compound	system	method	remark	interatomic Cl-C distance in the activated complex (bond cleaved by the reaction) [Å]	minimum possible magnitude of the TS imaginary frequency [cm⁻¹]
zinc blende ZnS(110), unpassivated	etch step CCl4(g) → CCl3 (near the surface, with no covalent bond to it) + Cl (on 1 Zn), where the CCl3 is held as a cation (CCl4 breaking its C-Cl bond), periodic surface cell, 1.22 nm² in area	r2SCAN+rVV10	the saddle may be that of another motion	3.74	28